First-principles data

## BaTeSe (Imm2)
r2SCAN+SOC results
electronic density of states near the Fermi level (within about 0.2 eV): 0.200 states/eV per atom

## Ti$_2$VMo$_2$, slab cut parallel to the (0001) plane, about 14 Å thick (on the ordered crystal's own axes)
rMS-RPBEl results
electronic density of states near the Fermi level (within about 0.2 eV): 1.187 states/eV per atom